Computed values

WVPbO6 (space group P4mm); r2SCAN meta-GGA; energy of formation: -2.20 eV per atom